First-principles data

Calculations on PuSeS (space group P21/c) with DFT (r2SCAN) yield a plasma energy ħω_p of 2.29 eV, a r.m.s. Fermi speed of 2.37 ×10⁵ m/s, an electrical resistivity times electron MFP of 37.4 ×10⁻¹⁶ Ω m², a ħω_p,min of 0.38 eV, a largest principal plasma frequency of 3.11 eV and a ρ0λ along the best axis of 22.9 ×10⁻¹⁶ Ω m².